PET-OMAD-S (machine-learned potential) gives Ag1 Au2 I1 Se3 Te1 (space group Cm, No. 8) (+1.5% uniaxial strain along [001]) a min. optical phonon freq. at Γ (imag. as negative) of 12.85 cm-1.